Task: estimate the hybrid DFT (HSE06) result for a (001)-oriented tetragonal La5SiTe4 surface in No. 87 (12.7-Å-thick slab).
Answer: work function Φ 2.79 eV

Task: estimate the hybrid DFT (HSE06) result for a (11-20)-oriented trigonal GaIn2NSb2 surface in No. 156 (6.2-Å-thick slab) (remark: doubtful: this k-mesh is coarse for a metal).
Answer: IP 4.99 eV

Q: What does DFT (LDA) give for a (100)-oriented tetragonal Ag2Zr surface in No. 139 (7.0-Å-thick slab)?
A: The work function Φ is 3.72 eV.

Task: estimate the DFT (r2SCAN) result for the (100) surface of SrPd2P4 in I4/mmm (10.3 Å film).
Answer: mean density of states in a window of roughly ±0.2 eV centred on EF 0.146 states/eV per atom

Task: estimate the hybrid DFT (HSE06) result for a (010)-oriented orthorhombic HfBa2OS3 surface in No. 71 (7.5-Å-thick slab).
Answer: theoretical Eg^dir 2.047 eV

Q: What does DFT (r2SCAN) give for a (101)-oriented tetragonal Zn5Pd4Hf surface in No. 123 (12.1-Å-thick slab)?
A: The surface formation energy is 1.69 J m-2.

Q: What does GW (G0W0@r2SCAN) give for fluorine-site chlorine (site 4 of 4) in hexagonal Zn3Sr4F14 in No. 189 (1 out of 28)?
A: The theoretical widest band gap in the vicinity of the Fermi level is 8.652 eV and the theoretical energy of the lowest unoccupied state relative to the highest occupied state is 8.652 eV.

Q: What does hybrid DFT (HSE06) give for a (11-20)-oriented rhombohedral NiCoRu2 surface in No. 166 (7.8-Å-thick slab)?
A: The net spin moment is 1.40 Bohr magnetons per atom.

Task: estimate the r2SCAN+SOC result for a neutral antimony-site vacancy (site 1 of 3) in tetragonal Ni3PtSr2Sb4 in No. 115 (30-atom simulation cell, with respect to the elemental phases) (remark: doubtful: it includes the strain energy of another functional's geometry).
Answer: E_f 1.46 eV

Q: What does r2SCAN+SOC give for hexagonal AuZr3Hf3Sb2 in No. 189 (remark: doubtful: it includes the strain energy of another functional's geometry)?
A: The E_f is -0.66 eV per atom.

Q: What does MS1 give for titanium-site zirconium (12-fold site) in tetragonal Ti3B2 in No. 127 (1 out of 18)?
A: The mean density of states in a window of roughly ±0.4 eV centred on EF is 0.892 states/eV per atom.

Task: estimate the hybrid DFT (HSE06) result for As substituting for S (site 2 of 2) in YAgS2 in P212121 (1 in 16) (remark: doubtful: it includes the strain energy of another functional's geometry).
Answer: energy of substitution 2.71 eV

Q: What does DFT (r2SCAN) give for a (11-20)-oriented hexagonal IrZrAs surface in No. 187 (8.7-Å-thick slab)?
A: The surface formation energy is 1.76 J m-2.

Task: estimate the DFT-PBEsol result for tellurium-site sulfur (10-fold site) in tetragonal Tl5Te3 in No. 140 (1 out of 12).
Answer: energy of substitution 0.16 eV

Q: What does hybrid DFT (HSE06) give for a (110)-oriented tetragonal Ir3Hf2Mg surface in No. 123 (4.4-Å-thick slab)?
A: The mean density of states in a window of roughly ±0.2 eV centred on EF is 0.467 states/eV per atom.

Q: What does DFT-PBEsol give for a (001)-oriented monoclinic ordered Sn0.5Ge0.25Si0.25 surface in No. 11 (H-terminated 20.9 Å slab)?
A: The IP is 4.39 eV.